First-principles data

Formula  Space group  Case  Method  Hole mass (harmonic mean over directions) [m_e]  Energy relative to the unstrained cell [meV/atom]  Mean in-plane stress, positive in tension [GPa]
rhombohedral Hf3SSe5  #146  +1% equibiaxial strain in (0001)  optB88-vdW  0.606  2.207  1.378